Cu2O(100) with 5.6 bridging OH per nm² (a model of copper's native oxide) versus amorphous SiO2 with 4.1 OH per nm², initial uptake of MoCl5 after the inhibitor butylphosphonic acid (100 Pa; a layer with a one-molecule gap in each cell wherever it stays), precursor at 10 Pa by transition-state theory on optB88-vdW//r2SCAN+rVV10 (no better than guessing on published processes) (remark: r2SCAN+rVV10 missed its lab check on sticking probabilities; first steps on ideal surfaces, not a film's selectivity; one patch of a glass that a learned potential made; the slab has a lower form; this approach missed its lab check on selectivity; uptake on oxidised Cu is rough) → log10(rate on oxidised Cu / rate on SiO2) at 250 °C -9.0, log10(rate on oxidised Cu / rate on SiO2) at 400 °C -7.2, log10(rate on oxidised Cu / rate on SiO2) at 550 °C -6.2
Zr(NMe2)4 adsorbed on hydroxylated anatase TiO2(001), with 4.7 terminal OH per nm², coverage 0.78 per nm², intact by HSE06-D3//r2SCAN+rVV10 (remark: not checked against measurements; the real surface's reconstruction is left out; at best metastable, as a reacted form is lower in r2SCAN+rVV10) → adsorption energy E_ads (negative = exothermic) -2.11 eV
amorphous Si3N4 film surface with NH2 and NH site densities of 4.3 and 4.3 nm⁻², respectively, reaction N-[C2H6ClSi]* + MoCl5 → N-MoCl4* + [C2H6ClSi]Cl at a full inhibitor layer of dichlorodimethylsilane (bound by SiMe2Cl2 + H* → SiC2H6Cl* + HCl; 2.6 per nm²), less one molecule per cell,, 1.16 nm² cell, gas at 10 Pa by transition-state theory on optB88-vdW//r2SCAN+rVV10 (remark: not checked against measurements; a structure isn't fully relaxed; from a constrained structure, not a true saddle; its edge-sharing tetrahedra may be unusually reactive; one patch of a glass that a learned potential made; the final products' energy is unknown; the slab has a lower form; with estimated vibrations) → log10 of the net turnover frequency in s⁻¹ at 250 °C, neglecting competing reactions -31.8, log10 of the net turnover frequency in s⁻¹ at 400 °C, neglecting competing reactions -25.2, log10 of the net turnover frequency in s⁻¹ at 550 °C, neglecting competing reactions -20.9
(O2)_i in amorphous In–Ga–Zn–O (In:Ga:Zn = 2:1:2), at a site beside a void where it rests at charge 0 as a triplet O2 molecule, with O bonded to In at 2.57 Å, and O bonded to no metal, Fermi level at the conduction band minimum, against O2 gas by DFT-r2SCAN (remark: a learned potential made the glass; not checked against measurements, and a related check on crystals missed; without dispersion; one site in one model) → defect formation energy E^f[X^q] for q = 0 0.50 eV, defect formation energy E^f[X^q] for q = -1 -0.07 eV, defect formation energy E^f[X^q] for q = -2 -0.13 eV